Formula; Space group; System; Functional; Remark; Result
amorphous In-Ga-Zn oxide (In:Ga:Zn = 2:3:1); -; Ga atom (bonded to 5 O at 1.86 to 2.13 Å), defect-free, quenched sample 1; LAK on r2SCAN geometries; "such values missed their lab check; a learned potential made the glass"; gallium-71 quadrupolar coupling C_Q -21.3 MHz
a-InGaZnO (In:Ga:Zn = 1:3:2); -; "O atom (bonded to 1 In, 1 Ga and 2 Zn; 2.93 Å from the defect) at an O vacancy holding one H (charge -1; as H on metal; the missing O was bonded to 1 In, 1 Ga and 1 Zn; nearest metals Zn at 1.5 Å, Ga at 1.6 Å, In at 2.4 Å, Ga at 3.1 Å and Zn at 3.3 Å)"; DFT (r2SCAN); "such values missed their lab check; a learned potential made the glass; the structure isn't a minimum in HSE06; metals trap two of the electrons, and in HSE06 such forms are almost never as stable as charge +1"; "¹⁷O C_Q -2.27 MHz; asymmetry parameter η of the electric field gradient tensor 0.67"
O-vacancy defect in a-InGaZnO4 cooled at 3 K ps⁻¹; -; 168-atom model no. 3; HISS; "a learned potential made the glass; not checked against measurements"; depth of the thermodynamic transition level ε(+2/0) below the CBM, using the most stable site for each charge 0.12 eV
Ga vacancy near the interface of coherently strained Al0.5Ga0.5N on GaN(0001); -; Al0.5Ga0.5N side of interface 2, which is the N-polar (000-1) face of GaN, 6.0 Å in, 4 N nearest neighbours; DFT (r2SCAN); "one site in one model; a broken-symmetry spin state; the same calculation in HSE06 missed its lab check"; disproportionation energy U_eff for 2 D^q → D^(q+1) + D^(q−1), q = 0 0.91 eV
5-layer stack of WSe2 in AbA BcB CbC BcB CbC stacking; -; site letters run upward through the stack, cations lowercase and anions uppercase; optB86b-vdW; not checked against measurements; "V_2 − V_1 (mean electrostatic potential at each layer's atoms, layers numbered from the bottom) -40.3 mV; V_3 − V_2 (mean electrostatic potential at each layer's atoms, layers numbered from the bottom) -1.0 mV; V_4 − V_3 (mean electrostatic potential at each layer's atoms, layers numbered from the bottom) -0.1 mV; V_5 − V_4 (mean electrostatic potential at each layer's atoms, layers numbered from the bottom) -8.8 mV"
monoclinic HfO2; P21/c; interstitial W, charge +1, spin 1/2, about C1 symmetry, nucleus: W with 6 O at 2.09 to 2.21 Å and 4 Hf at 2.59 to 2.84 Å, part of the defect and with the most spin; r2SCAN on HSE06 geometries; -; Voronoi spin population of the atom 0.679 electrons
the reaction SiCl3* → SiCl2* + Cl* on Si-terminated NbSi2(10-12); -; -; rev-vdW-DF2; this method missed its lab check; activation barrier relative to the adsorbed reactant 0.12 eV
MoNBr3* → MoNBr2* + Br* on the Mo/N-terminated β-Mo2N(001) surface; -; -; harmonic transition-state theory on RPBE//rev-vdW-DF2; the barrier may be far too high, as the path may not begin at the reactant's lowest pose; "base-10 logarithm of the forward reaction rate constant in s⁻¹ at 200 °C 9.6; base-10 logarithm of the forward reaction rate constant in s⁻¹ at 300 °C 10.1; base-10 logarithm of the forward reaction rate constant in s⁻¹ at 400 °C 10.5; log10 k_b (s⁻¹ per site, unit coverages) at 300 °C 9.1"